Computed values

TiIrO4 (I41md), (110) surface, 6.9 Å film | DFT-HSE06 | electron work function 7.05 eV
Mg4RhAu2Ag (R-3m), (11-20) surface, 4.5 Å film | DFT-PBEsol | electron work function 3.75 eV